triclinic CaRuO₄ in P1̄ by DFT-r2SCAN → rms vibrational amplitude of O in the a direction at 298 K 0.100 Å, rms displacement of O along the b axis at 298 K 0.099 Å, 298 K rms displacement ⟨u_c²⟩^(1/2) of oxygen atoms 0.096 Å
monoclinic Ca₂HfTiO₆ in P2₁/c by DFT-r2SCAN → rms vibrational amplitude of Ti in the a direction at 298 K 0.062 Å, rms displacement of Ti along the b axis at 298 K 0.061 Å, 298 K rms displacement ⟨u_c²⟩^(1/2) of titanium atoms 0.061 Å, rms vibrational amplitude of O in the a direction at 298 K 0.078 Å, rms displacement of O along the b axis at 298 K 0.079 Å, 298 K rms displacement ⟨u_c²⟩^(1/2) of oxygen atoms 0.080 Å
orthorhombic La₃OsO₇ in Cmcm by DFT-r2SCAN → rms vibrational amplitude of La in the a direction at 298 K 0.071 Å, rms displacement of La along the b axis at 298 K 0.100 Å, 298 K rms displacement ⟨u_c²⟩^(1/2) of lanthanum atoms 0.070 Å, rms vibrational amplitude of Os in the a direction at 298 K 0.055 Å, rms displacement of Os along the b axis at 298 K 0.063 Å, 298 K rms displacement ⟨u_c²⟩^(1/2) of osmium atoms 0.051 Å
orthorhombic potassium tetrafluorocuprate(II) (K₂CuF₄) in Cmce by DFT-r2SCAN → rms vibrational amplitude of K in the a direction at 298 K 0.109 Å, rms displacement of K along the b axis at 298 K 0.143 Å, 298 K rms displacement ⟨u_c²⟩^(1/2) of potassium atoms 0.143 Å, rms vibrational amplitude of Cu in the a direction at 298 K 0.097 Å, rms displacement of Cu along the b axis at 298 K 0.094 Å, 298 K rms displacement ⟨u_c²⟩^(1/2) of copper atoms 0.094 Å
trigonal Sr₂CdZnO₂S₂ in P3m1 by DFT-r2SCAN → 298 K rms displacement ⟨u_c²⟩^(1/2) of oxygen atoms 0.096 Å, u_rms,⊥c(O, 298 K) 0.099 Å, 298 K rms displacement ⟨u_c²⟩^(1/2) of sulfur atoms 0.107 Å, u_rms,⊥c(S, 298 K) 0.094 Å
tetragonal BaY₂MnS₅ in I4/mcm by DFT-r2SCAN → 298 K rms displacement ⟨u_c²⟩^(1/2) of sulfur atoms 0.108 Å, u_rms,⊥c(S, 298 K) 0.107 Å
trigonal CaPtSbO₆ in P3̄1c by DFT-r2SCAN → 298 K rms displacement ⟨u_c²⟩^(1/2) of oxygen atoms 0.093 Å, u_rms,⊥c(O, 298 K) 0.083 Å
tetragonal lead bromocarbonate (Pb₂(CO₃)Br₂) in P4/mbm by DFT-r2SCAN → 298 K rms displacement ⟨u_c²⟩^(1/2) of bromine atoms 0.171 Å, u_rms,⊥c(Br, 298 K) 0.137 Å
tetragonal AgCuGa₂Se₄ in I4̄ by DFT-r2SCAN → 298 K rms displacement ⟨u_c²⟩^(1/2) of selenium atoms 0.109 Å, u_rms,⊥c(Se, 298 K) 0.104 Å
Ba3Ti2MoO9 in C2/m by r²SCAN+U → rms vibrational amplitude of Mo in the a direction at 298 K 0.051 Å, rms displacement of Mo along the b axis at 298 K 0.053 Å, 298 K rms displacement ⟨u_c²⟩^(1/2) of molybdenum atoms 0.051 Å, rms vibrational amplitude of O in the a direction at 298 K 0.078 Å, rms displacement of O along the b axis at 298 K 0.077 Å, 298 K rms displacement ⟨u_c²⟩^(1/2) of oxygen atoms 0.077 Å
rhombohedral RbNdS₂ in R3̄m by r²SCAN+rVV10 → 298 K rms displacement ⟨u_c²⟩^(1/2) of rubidium atoms 0.111 Å, u_rms,⊥c(Rb, 298 K) 0.131 Å, 298 K rms displacement ⟨u_c²⟩^(1/2) of neodymium atoms 0.099 Å, u_rms,⊥c(Nd, 298 K) 0.083 Å, 298 K rms displacement ⟨u_c²⟩^(1/2) of sulfur atoms 0.098 Å, u_rms,⊥c(S, 298 K) 0.095 Å
trigonal CsFe(SO₄)₂ in P3̄ by r²SCAN+U → 298 K rms displacement ⟨u_c²⟩^(1/2) of oxygen atoms 0.131 Å, u_rms,⊥c(O, 298 K) 0.111 Å
ZrPdGe in Pnma by DFT-r2SCAN → rms vibrational amplitude of Zr in the a direction at 298 K 0.063 Å, rms displacement of Zr along the b axis at 298 K 0.069 Å, 298 K rms displacement ⟨u_c²⟩^(1/2) of zirconium atoms 0.065 Å, rms vibrational amplitude of Pd in the a direction at 298 K 0.074 Å, rms displacement of Pd along the b axis at 298 K 0.072 Å, 298 K rms displacement ⟨u_c²⟩^(1/2) of palladium atoms 0.069 Å
monoclinic SrGeN₂ in C2/c by DFT-r2SCAN → rms vibrational amplitude of Sr in the a direction at 298 K 0.098 Å, rms displacement of Sr along the b axis at 298 K 0.098 Å, 298 K rms displacement ⟨u_c²⟩^(1/2) of strontium atoms 0.075 Å, rms vibrational amplitude of Ge in the a direction at 298 K 0.059 Å, rms displacement of Ge along the b axis at 298 K 0.059 Å, 298 K rms displacement ⟨u_c²⟩^(1/2) of germanium atoms 0.058 Å
rhombohedral CaCoF₆ in R3̄ by r²SCAN+U → 298 K rms displacement ⟨u_c²⟩^(1/2) of calcium atoms 0.122 Å, u_rms,⊥c(Ca, 298 K) 0.136 Å, 298 K rms displacement ⟨u_c²⟩^(1/2) of cobalt atoms 0.098 Å, u_rms,⊥c(Co, 298 K) 0.113 Å, 298 K rms displacement ⟨u_c²⟩^(1/2) of fluorine atoms 0.156 Å, u_rms,⊥c(F, 298 K) 0.157 Å
YCuIn in P-62m by DFT-r2SCAN → 298 K rms displacement ⟨u_c²⟩^(1/2) of yttrium atoms 0.085 Å, u_rms,⊥c(Y, 298 K) 0.086 Å, 298 K rms displacement ⟨u_c²⟩^(1/2) of copper atoms 0.108 Å, u_rms,⊥c(Cu, 298 K) 0.092 Å, 298 K rms displacement ⟨u_c²⟩^(1/2) of indium atoms 0.095 Å, u_rms,⊥c(In, 298 K) 0.084 Å
monoclinic Mn₃OF₅ in C2/m by r²SCAN+U → rms vibrational amplitude of F in the a direction at 298 K 0.115 Å, rms displacement of F along the b axis at 298 K 0.112 Å, 298 K rms displacement ⟨u_c²⟩^(1/2) of fluorine atoms 0.123 Å
tetragonal HfV₂Ga₄ in I4/mmm by DFT-r2SCAN → 298 K rms displacement ⟨u_c²⟩^(1/2) of hafnium atoms 0.074 Å, u_rms,⊥c(Hf, 298 K) 0.069 Å, 298 K rms displacement ⟨u_c²⟩^(1/2) of vanadium atoms 0.061 Å, u_rms,⊥c(V, 298 K) 0.063 Å, 298 K rms displacement ⟨u_c²⟩^(1/2) of gallium atoms 0.085 Å, u_rms,⊥c(Ga, 298 K) 0.068 Å
monoclinic Rb₆H₅Cl in C2/m by r²SCAN+rVV10 → rms vibrational amplitude of Cl in the a direction at 298 K 0.164 Å, rms displacement of Cl along the b axis at 298 K 0.166 Å, 298 K rms displacement ⟨u_c²⟩^(1/2) of chlorine atoms 0.166 Å
beta-silver iodide in P6₃mc by r²SCAN+rVV10 → 298 K rms displacement ⟨u_c²⟩^(1/2) of silver atoms 0.282 Å, u_rms,⊥c(Ag, 298 K) 0.286 Å, 298 K rms displacement ⟨u_c²⟩^(1/2) of iodine atoms 0.232 Å, u_rms,⊥c(I, 298 K) 0.236 Å
monoclinic ZrVO₄ in C2/m by r²SCAN+U → rms vibrational amplitude of Zr in the a direction at 298 K 0.065 Å, rms displacement of Zr along the b axis at 298 K 0.063 Å, 298 K rms displacement ⟨u_c²⟩^(1/2) of zirconium atoms 0.067 Å, rms vibrational amplitude of V in the a direction at 298 K 0.067 Å, rms displacement of V along the b axis at 298 K 0.070 Å, 298 K rms displacement ⟨u_c²⟩^(1/2) of vanadium atoms 0.062 Å
monoclinic sodium tellurite (Na₂TeO₃) in P2₁/c by DFT-r2SCAN → rms vibrational amplitude of O in the a direction at 298 K 0.111 Å, rms displacement of O along the b axis at 298 K 0.106 Å, 298 K rms displacement ⟨u_c²⟩^(1/2) of oxygen atoms 0.115 Å
monoclinic In₃AlN₄ in Cm by DFT-r2SCAN → rms vibrational amplitude of In in the a direction at 298 K 0.070 Å, rms displacement of In along the b axis at 298 K 0.069 Å, 298 K rms displacement ⟨u_c²⟩^(1/2) of indium atoms 0.069 Å, rms vibrational amplitude of Al in the a direction at 298 K 0.065 Å, rms displacement of Al along the b axis at 298 K 0.068 Å, 298 K rms displacement ⟨u_c²⟩^(1/2) of aluminum atoms 0.065 Å
Cs2O2 in Immm by r²SCAN+rVV10 → rms vibrational amplitude of Cs in the a direction at 298 K 0.150 Å, rms displacement of Cs along the b axis at 298 K 0.154 Å, 298 K rms displacement ⟨u_c²⟩^(1/2) of cesium atoms 0.149 Å, rms vibrational amplitude of O in the a direction at 298 K 0.147 Å, rms displacement of O along the b axis at 298 K 0.145 Å, 298 K rms displacement ⟨u_c²⟩^(1/2) of oxygen atoms 0.183 Å